DFT results

We ran DFT (r2SCAN) on Sr3In2GeSi [Imm2] and found that its elastic constant (C44) is 22.8 GPa, its elastic constant (C55) is 27.7 GPa and its elastic constant (C66) is 30.5 GPa.
We ran DFT (r2SCAN) on NbW [Cmmm] and found that its elastic constant (C11) is 391 GPa, its elastic constant (C12) is 171 GPa, its elastic constant (C13) is 169 GPa, its elastic constant (C22) is 340 GPa, its elastic constant (C23) is 222 GPa and its elastic constant (C33) is 339 GPa.
We ran r2SCAN+rVV10 on BaPdBi2 [Cmcm, #63] and found that its elastic constant (C11) is 71.9 GPa, its elastic constant (C12) is 39.7 GPa, its elastic constant (C13) is 37.9 GPa, its elastic constant (C22) is 89.5 GPa, its elastic constant (C23) is 48.1 GPa and its elastic constant (C33) is 92.4 GPa.
When Y4GeTe4 [C2/m, #12] is calculated with r2SCAN+rVV10, the elastic constant (C44) is 27.3 GPa, the elastic constant (C55) is 28.3 GPa, the elastic constant (C66) is 40.8 GPa, the elastic constant (C15) is -1.2 GPa, the elastic constant (C25) is -5.8 GPa and the elastic constant (C35) is 16.9 GPa.
We ran DFT (r2SCAN) on Cr2C [P-3m1] and found that its elastic constant (C11) is 391 GPa, its elastic constant (C12) is 37.2 GPa, its elastic constant (C13) is 41.4 GPa, its elastic constant (C33) is 315 GPa, its elastic constant (C44) is 95.9 GPa and its elastic constant (C14) is -15.7 GPa.
We ran DFT (r2SCAN) on disodium dichromate [P-1, #2] and found that its elastic constant (C45) is -7.9 GPa, its elastic constant (C46) is 0.4 GPa and its elastic constant (C56) is 2.3 GPa.
We ran DFT (r2SCAN) on Ti2Zn3 [I4/mmm, #139] and found that its elastic constant (C11) is 192 GPa, its elastic constant (C12) is 59.7 GPa, its elastic constant (C13) is 88.4 GPa, its elastic constant (C33) is 162 GPa, its elastic constant (C44) is 106 GPa and its elastic constant (C66) is 54.4 GPa.
When FeCoSi2 [Cm, #8] is calculated with DFT (r2SCAN), the elastic constant (C11) is 485 GPa, the elastic constant (C12) is 144 GPa, the elastic constant (C13) is 154 GPa, the elastic constant (C22) is 380 GPa, the elastic constant (C23) is 134 GPa and the elastic constant (C33) is 408 GPa.
We ran DFT (r2SCAN) on ordered CaHf0.5Ti0.5N2 [P2/m, #10] and found that its elastic constant (C46) is 4.1 GPa.
When Ca2IrPdAl4 [Amm2] is calculated with DFT (r2SCAN), the elastic constant (C11) is 121 GPa, the elastic constant (C12) is 64.9 GPa, the elastic constant (C13) is 28.3 GPa, the elastic constant (C22) is 154 GPa, the elastic constant (C23) is 26.3 GPa and the elastic constant (C33) is 76.6 GPa.
When Ca2GeAs2 [Cmc2_1, #36] is calculated with DFT (r2SCAN) (remark: elastically unstable), the elastic constant (C11) is 102 GPa, the elastic constant (C12) is 35.7 GPa, the elastic constant (C13) is 20.8 GPa, the elastic constant (C22) is 89.1 GPa, the elastic constant (C23) is 28.3 GPa and the elastic constant (C33) is 89.1 GPa.
We ran DFT (r2SCAN) on YRu2Si2 [I4/mmm, #139] and found that its elastic constant (C11) is 291 GPa, its elastic constant (C12) is 123 GPa, its elastic constant (C13) is 97.9 GPa, its elastic constant (C33) is 235 GPa, its elastic constant (C44) is 77.9 GPa and its elastic constant (C66) is 127 GPa.
When BaRuAl4 [Pmma, #51] is calculated with DFT (r2SCAN), the elastic constant (C44) is 19.1 GPa, the elastic constant (C55) is 27.3 GPa and the elastic constant (C66) is 63.1 GPa.
When Sr6Al7O16F [I-42d, #122] is calculated with DFT (r2SCAN), the elastic constant (C11) is 183 GPa, the elastic constant (C12) is 62.2 GPa, the elastic constant (C13) is 67.4 GPa, the elastic constant (C33) is 195 GPa, the elastic constant (C44) is 46.1 GPa and the elastic constant (C66) is 46.2 GPa.
When C8H8CuN2O6 [P21/c] is calculated with r2SCAN+rVV10, the elastic constant (C11) is 33.9 GPa, the elastic constant (C12) is 13.8 GPa, the elastic constant (C13) is 8.1 GPa, the elastic constant (C22) is 28.8 GPa, the elastic constant (C23) is -3.6 GPa and the elastic constant (C33) is 39.5 GPa.
When K3O(NO2) [I4cm] is calculated with DFT (r2SCAN), the elastic constant (C11) is 36.5 GPa, the elastic constant (C12) is 20.8 GPa, the elastic constant (C13) is 13.1 GPa, the elastic constant (C33) is 56.2 GPa, the elastic constant (C44) is 11.9 GPa and the elastic constant (C66) is 15.4 GPa.
We ran DFT (r2SCAN) on CaSc2In9 [P4/mmm, #123] and found that its elastic constant (C11) is 86.4 GPa, its elastic constant (C12) is 41.6 GPa, its elastic constant (C13) is 38.1 GPa, its elastic constant (C33) is 84.5 GPa, its elastic constant (C44) is 25.8 GPa and its elastic constant (C66) is 26.8 GPa.
We ran r2SCAN+rVV10 on K2CuTaSe4 [Fddd] and found that its elastic constant (C44) is 4.5 GPa, its elastic constant (C55) is 6.6 GPa and its elastic constant (C66) is 13.0 GPa.
We ran DFT (r2SCAN) on Ba2AsF7 [C2/c, #15] and found that its elastic constant (C11) is 48.6 GPa, its elastic constant (C12) is 8.9 GPa, its elastic constant (C13) is -0.7 GPa, its elastic constant (C22) is 37.6 GPa, its elastic constant (C23) is 12.5 GPa and its elastic constant (C33) is 58.7 GPa.
We ran DFT (r2SCAN) on ordered MgGeAs1.5P0.5 [C2, #5] and found that its elastic constant (C11) is 100 GPa, its elastic constant (C12) is 49.1 GPa, its elastic constant (C13) is 32.6 GPa, its elastic constant (C22) is 98.2 GPa, its elastic constant (C23) is 46.6 GPa and its elastic constant (C33) is 109 GPa.
We ran r2SCAN+rVV10 on C12H32Cl2CuN4O8 [P-1, #2] and found that its elastic constant (C11) is 17.7 GPa, its elastic constant (C12) is 7.7 GPa, its elastic constant (C13) is 11.3 GPa, its elastic constant (C22) is 20.2 GPa, its elastic constant (C23) is 10.1 GPa and its elastic constant (C33) is 23.5 GPa.
When La2AuGa10 [I4/mmm] is calculated with DFT (r2SCAN), the elastic constant (C11) is 102 GPa, the elastic constant (C12) is 76.0 GPa, the elastic constant (C13) is 53.7 GPa, the elastic constant (C33) is 140 GPa, the elastic constant (C44) is 52.5 GPa and the elastic constant (C66) is 38.1 GPa.
When cupric arsenate [P-1, #2] is calculated with DFT (r2SCAN), the elastic constant (C44) is 40.7 GPa, the elastic constant (C55) is 43.6 GPa, the elastic constant (C66) is 66.5 GPa, the elastic constant (C14) is -12.4 GPa, the elastic constant (C15) is 44.7 GPa and the elastic constant (C16) is -26.3 GPa.
When CrRuAs [Pnma, #62] is calculated with DFT (r2SCAN), the elastic constant (C11) is 205 GPa, the elastic constant (C12) is 94.8 GPa, the elastic constant (C13) is 104 GPa, the elastic constant (C22) is 284 GPa, the elastic constant (C23) is 126 GPa and the elastic constant (C33) is 332 GPa.